According to PBEsol, AuGeIn₂Sr (I4mm) has a lowest optical phonon at the zone centre (negative if imaginary) of 52.75 cm⁻¹.
At the r2SCAN level, CsNaPbF6 (P312) shows a lowest optical phonon at the zone centre (negative if imaginary) of 48.44 cm⁻¹, a mean electronic relative permittivity of 1.963, a long-wavelength refractive index (mean over directions) of 1.401 and a birefringence (extraordinary less ordinary index) of -0.005.